## B1 N1 (P-6m2, #187), (0001) biaxial strain, ε = +1.5%
vdW-DF results
remark: doubtful
orientationally averaged effective hole mass (harmonic average): 1.013 m0

## As1 Ba1 Ca2 P1 (P4mm, #99)
r2SCAN results
remark: doubtful
orientationally averaged effective hole mass (harmonic average): 1.588 m0

## O5 Ta2 (Pmm2, #25), (001) biaxial strain, ε = +3.6%
PW91 results
orientationally averaged effective hole mass (harmonic average): 1.940 m0

## α-V2O5, (001) biaxial strain, ε = -1.2%
PBEsol results
orientationally averaged effective hole mass (harmonic average): 3.577 m0
ΔE vs. the undeformed cell: 2.573 meV/atom
average of the two in-plane principal stresses (tension taken as positive): -2.879 GPa